Calculated properties

LDA predicts that Cu substituting for Rh in RhInBi (space group F-43m) (1 in 8) has a mean density of states in a window of roughly ±0.4 eV centred on E_F of 0.445 states/eV per atom.
r²SCAN predicts that Pd5BiSe (space group P4/mmm) has a mean density of states in a window of roughly ±0.4 eV centred on E_F of 0.607 states/eV per atom.
r²SCAN gives the Li_{Ag} defect in tetragonal Ag2Si2Yb (space group I4/mmm) (1 in 10) (remark: doubtful: the average over energy may be far from the value at the Fermi level itself, and can even change the other way) a mean density of states in a window of roughly ±0.4 eV centred on E_F of 2.385 states/eV per atom.
PBEsol predicts that tetragonal Al2CuIr2NiZr2 (space group P-4m2) has a mean density of states in a window of roughly ±0.4 eV centred on E_F of 0.632 states/eV per atom.
PBEsol predicts that the V_{Pd} (q = 0) defect (next to 4 Cu, 2 Hf and 6 Pd) in monoclinic Cu2HfPd5 (space group C2/m) (32-atom cell) has a mean density of states in a window of roughly ±0.4 eV centred on E_F of 0.295 states/eV per atom.
PBEsol gives the Ti_{In} (q = 0) defect in cubic InRhRuTi (space group F-43m) (32-atom cell) a mean density of states in a window of roughly ±0.4 eV centred on E_F of 0.434 states/eV per atom.
r²SCAN predicts that RuCo2Ag (space group P3m1) has a mean density of states in a window of roughly ±0.4 eV centred on E_F of 0.844 states/eV per atom, a spin polarisation of the electronic states near the Fermi level of -26.10 % and a maximum atom-resolved spin moment of 1.916 μB.
r²SCAN predicts that orthorhombic Si2TaWZr2 (space group Pmn21) has a mean density of states in a window of roughly ±0.4 eV centred on E_F of 0.273 states/eV per atom.
vdW-DF2 gives Ag substituting for Mo in A15 Mo3Si (space group Pm-3n) (1 in 24) (remark: doubtful: the average over energy may be far from the value at the Fermi level itself, and can even change the other way) a mean density of states in a window of roughly ±0.4 eV centred on E_F of 0.540 states/eV per atom.
r2SCAN+D3(BJ) gives the K_{Ba} defect in orthorhombic Ba2O6RuTi (space group Cmmm) (1 in 6) a mean density of states in a window of roughly ±0.4 eV centred on E_F of 0.168 states/eV per atom, a spin polarisation of the electronic states near the Fermi level of -70.55 %, a net magnetic moment of the simulation cell (spin only) of 7 μB and a maximum atom-resolved spin moment of 1.400 μB.
PBEsol gives tetragonal Ag4Pt5 (space group I4/mmm) a mean density of states in a window of roughly ±0.4 eV centred on E_F of 0.930 states/eV per atom, a VRH shear modulus G of 56.50 GPa, a Young's modulus (Voigt–Reuss–Hill average) of 154.8 GPa, a second-order elastic constant C11 of 303.6 GPa, a second-order elastic constant C12 of 125.5 GPa and a second-order elastic constant C13 of 168.3 GPa.
r2SCAN+SOC predicts that the V_{Ba} (q = 0) defect in tetragonal Ag3Ba2GaIn4 (space group P-4m2) (30-atom cell) has a mean density of states in a window of roughly ±0.4 eV centred on E_F of 0.511 states/eV per atom.
r2SCAN+rVV10 predicts that Ta2Ru3Co3 (space group P4mm) has a mean density of states in a window of roughly ±0.4 eV centred on E_F of 1.014 states/eV per atom.
r2SCAN+SOC predicts that the Y_{Nb} defect in A15 GeNb3 (1 in 24) (remark: doubtful: the average over energy may be far from the value at the Fermi level itself, and can even change the other way) has a mean density of states in a window of roughly ±0.4 eV centred on E_F of 0.979 states/eV per atom.
HISS gives tetragonal AgZr5 (space group P4/mmm) a mean density of states in a window of roughly ±0.4 eV centred on E_F of 0.819 states/eV per atom.
LDA predicts that the O_{N} defect in rhombohedral Mo3N2 (space group R-3m) (1 in 14) has a mean density of states in a window of roughly ±0.4 eV centred on E_F of 0.563 states/eV per atom.
BEEF-vdW gives monoclinic AgCuIn2Te4 (space group Pm) a mean density of states in a window of roughly ±0.4 eV centred on E_F of 0.117 states/eV per atom.
PBEsol gives the Se_{i} (q = 0) defect in tetragonal GeScSe (space group P4/nmm) (24-atom cell) a mean density of states in a window of roughly ±0.4 eV centred on E_F of 0.246 states/eV per atom.
r²SCAN predicts that the Bi_{S} defect (site 1 of 3) in monoclinic S5Se3Sn3W (space group Cm) (1 in 10) has a mean density of states in a window of roughly ±0.4 eV centred on E_F of 0.224 states/eV per atom.
MS1 gives hexagonal Au3BaBi3 (space group P63/m) a mean density of states in a window of roughly ±0.4 eV centred on E_F of 0.378 states/eV per atom.
r²SCAN gives the V_{Ta} (q = 0) defect (next to 1 Nb and 7 W) in trigonal ordered Ta0.75Nb0.25W2 (space group P3m1) (36-atom cell) a mean density of states in a window of roughly ±0.4 eV centred on E_F of 0.517 states/eV per atom.
r²SCAN gives hexagonal Pd2ScZn3 (space group P6/mmm) a mean density of states in a window of roughly ±0.4 eV centred on E_F of 0.516 states/eV per atom.
r2SCAN+SOC predicts that orthorhombic Cu2Ru6TaTi7 (space group Pmmm) (middle pair) has a mean density of states in a window of roughly ±0.4 eV centred on E_F of 0.513 states/eV per atom.
SOGGA predicts that the Si_{C} defect in hexagonal CSb2Ti6 (space group P-62m) (1 in 6) has a mean density of states in a window of roughly ±0.4 eV centred on E_F of 0.913 states/eV per atom.